DFT results

Compound	Space group	Case	Method	Remark	Result
Ni8CuAu	C2/m	-	r2SCAN	-	average DOS within approximately ±0.4 eV of the Fermi level 1.096 states/eV per atom; spin polarization near EF -71.96 %; arithmetic mean of the Voigt and Reuss shear moduli 80.67 GPa; E_VRH 213.2 GPa; largest local spin magnetic moment μ_spin 0.801 μB; mixing energy relative to Ni4Cu and Ni4Au in the Immm structure 0.940 meV per atom
V2AlC MAX phase	P63/mmc	-	HSE06	-	average DOS within approximately ±0.4 eV of the Fermi level 0.390 states/eV per atom
Ti5Al2C3	R-3m	N substituting for C (site 2 of 2), 11.1% N	optB88-vdW	-	average DOS within approximately ±0.4 eV of the Fermi level 0.361 states/eV per atom
CaCuSn	P31m	neutral Ca vacancy, 27-atom cell	HSE06	-	average DOS within approximately ±0.4 eV of the Fermi level 0.395 states/eV per atom
BaInO3	Pm-3m	Cd_{In} defect, 1 of 7 replaced	r2SCAN+SOC	-	average DOS within approximately ±0.4 eV of the Fermi level 0.821 states/eV per atom
Y8Ru	P-62m	-	HSE06	-	average DOS within approximately ±0.4 eV of the Fermi level 0.962 states/eV per atom
Ni2AgSn4	R-3m	-	HSE06	-	average DOS within approximately ±0.4 eV of the Fermi level 0.287 states/eV per atom
V3CrSe8	R-3m	P_{Se} defect (next to 1 Cr and 2 V), 1 of 16 replaced	r2SCAN+rVV10	doubtful: the cells may differ in a second way, such as a distortion that only some of them made, so their differences needn't come from the stated change	average DOS within approximately ±0.4 eV of the Fermi level 0.439 states/eV per atom; spin polarization near EF 61.99 %; total magnetic moment per cell 9.919 μB; largest local spin magnetic moment μ_spin 2.735 μB